Calculated properties

With SCAN, we obtain for H5KRb4(11-20) (space group R-3m, rhombohedral) (8.3 Å thick film) an ionization potential (IP) of 3.4 eV. Calculations on GeSeSnTe(11-20) (space group R3m, rhombohedral) (4.2 Å thick film) with DFT-r2SCAN yield an avg. NN distance rNN of 2.676 Å, a slab thickness between the outermost nuclei of 2.002 Å and a minimum interatomic distance of 2.598 Å. Calculations on the (001) surface of Ba2MoO4 (space group I4/mmm) (20.2 Å film) with OFR2 yield an electron work function of 1.3 eV. Calculations on C4MoW3(1 0 0) (space group Imm2, orthorhombic) (5.8 Å thick film) with MVS yield an electron work function of 4.6 eV. With DFT-HSE06, we obtain for Cu4La3O2P4(1 0 1) (space group I4/mmm, tetragonal) (7.9 Å thick film) an electron work function of 4.3 eV. Calculations on neutral zinc on the cobalt site in Co2Sn4Zn (space group R-3m, rhombohedral) (28-atom supercell) with DFT-r2SCAN yield an average outward relaxation of the first-neighbor shell around the defect of 0.110 Å and a largest displacement of a host atom of 0.159 Å. With rVV10, we obtain for a sheet of InNbO3 (space group R-3) (4 layers) a cleavage energy of 0.4 J/m^2. With DFT-HSE06, we obtain for neutral germanium on the calcium site in Al3AuCa3Ge2 (space group P31m, trigonal) (27-atom supercell) a DOS near EF (about ±0.4 eV) of 0.146 states/eV per atom. Calculations on Pb3Mg2Sn3S8 (space group Cm) with DFT-PBEsol yield a cell length a of 26.58 Å, a cell length b of 3.999 Å, a cell parameter along the c axis of 6.920 Å, a density ρ of 5.815 g/cc, an avg. NN distance rNN of 2.781 Å and a conventional unit-cell parameter β of 95.07 °. With SevenNet-0 (machine-learned potential), we obtain for a neutral Ni vacancy in CoNi (space group P-3m1) (36-atom cell, Ni-rich) a defect formation energy of 1.1 eV. With WC, we obtain for the (11-20) surface of Sr2NiCu3Si2 (space group P3m1) (6.1 Å film) (remark: doubtful: it includes the strain energy of another functional's geometry) a specific surface energy of 1.4 J/m^2. With PBEsol+DMFT, we obtain for a neutral palladium vacancy defect in LaO4Pd2 (space group I4_1/a, tetragonal) (28-atom supercell) a largest local d moment surviving at long times in the paramagnet of 0.245 μ_B and a maximum short-time (τ = 0) d-shell moment of 1.190 μ_B. Calculations on Ta2Co3Si (space group P63/mmc) with DFT-PBEsol yield a formation energy per atom of -0.6 eV/atom. With DFT (LDA), we obtain for C2SiZr4 (space group Cmcm, orthorhombic) a DOS near EF (about ±0.4 eV) of 0.507 states/eV per atom. With DFT-r2SCAN, we obtain for Pd2Ti3(1 1 0) (space group P4/mmm, tetragonal) (8.0 Å thick film) (remark: doubtful) an electron work function of 4.0 eV. With r²SCAN+SOC, we obtain for gold-site mercury in L12-ordered Au3Cu (4.17% Hg doping) a DOS near EF (about ±0.4 eV) of 0.300 states/eV per atom.